Simulation summary

formula  space group  theory  formation energy [eV/atom]
AcAu2Si2  I4/mmm  r2SCAN  -0.57
ZrGa2MgN4  R3m, #160  PBEsol  -0.95